We ran r2SCAN+rVV10 on Cu2BiLiO4 in #123 and found that its heat of formation is -1.07 eV per atom.
When MgI2 (hexagonal, P-3m1) is measured, the formation enthalpy is -366.9 kJ/mol (298 K). When MgI2 in #64 is calculated with r2SCAN+rVV10, the heat of formation is -1.22 eV per atom.
When Tl2RhNa in #63 is calculated with DFT (r2SCAN), the heat of formation is -0.07 eV per atom.
When AlRb3Sb2 in #72 is calculated with r2SCAN+rVV10, the heat of formation is -0.55 eV per atom.
We ran DFT (r2SCAN) on SnRh2 in #194 and found that its heat of formation is -0.32 eV per atom.
We ran r2SCAN+rVV10 on NiLa6I10 in #2 and found that its heat of formation is -1.47 eV per atom.
We ran DFT (r2SCAN) on OsFeO4 in #65 and found that its heat of formation is -1.35 eV per atom.
We ran r2SCAN+rVV10 on BeCuS2 in #115 and found that its heat of formation is -0.73 eV per atom.
When PbCdTeO6 in P42nm is calculated with r2SCAN+rVV10, the heat of formation is -1.17 eV per atom.
We ran r2SCAN+rVV10 on SrRhSi in P4/nmm and found that its heat of formation is -0.83 eV per atom.
When CsPaSe3 in Pnma is calculated with r2SCAN+rVV10, the heat of formation is -1.59 eV per atom.
When Cu2SiS3 in #36 is calculated with r2SCAN+rVV10, the heat of formation is -0.55 eV per atom.
When FeSr2O3Br in #107 is calculated with r2SCAN+U+rVV10, the heat of formation is -2.51 eV per atom.
We ran DFT (PBE) on GaCu2BaS4 in #40 and found that its heat of formation is -0.88 eV per atom.
We ran DFT (r2SCAN) on ScCsO2 in #227 and found that its heat of formation is -2.85 eV per atom.
We ran r2SCAN+rVV10 on YBiUO6 in P3m1 and found that its heat of formation is -2.96 eV per atom.
We ran r2SCAN+rVV10 on Zr5Ba4O8N4 in #139 and found that its heat of formation is -2.97 eV per atom.
When InKTe2 in #119 is calculated with r2SCAN+rVV10, the heat of formation is -0.82 eV per atom.
When DyLiNa2Cl6 in #146 is calculated with r2SCAN+rVV10, the heat of formation is -2.36 eV per atom.
When ScLi2RbF6 in #160 is calculated with DFT (r2SCAN), the heat of formation is -3.53 eV per atom.
We ran DFT (r2SCAN) on NbSeF in #186 and found that its heat of formation is -1.79 eV per atom.
We ran r2SCAN+rVV10 on CuKSb2Se4 in #63 and found that its heat of formation is -0.50 eV per atom.
When KTcO5As in #15 is calculated with DFT (r2SCAN), the heat of formation is -1.65 eV per atom.
We ran r2SCAN+rVV10 on SrFeSiO4 in I-4 and found that its heat of formation is -2.67 eV per atom.